[PBEsol] In2SnP (P63/mmc): frequency of the lowest Γ-point optical mode (negative values denote imaginary frequencies) = 36.48 cm^-1
[PBEsol] PbCd2SeTe2 (I4/mmm): frequency of the lowest Γ-point optical mode (negative values denote imaginary frequencies) = 28.92 cm^-1
[PBEsol] Ta2IrCo3Ni2 (Cmmm, #65): frequency of the lowest Γ-point optical mode (negative values denote imaginary frequencies) = 120.8 cm^-1
[MACE-MPA-0 (machine-learned potential)] RuCu2 (Cmcm): frequency of the lowest Γ-point optical mode (negative values denote imaginary frequencies) = 112.4 cm^-1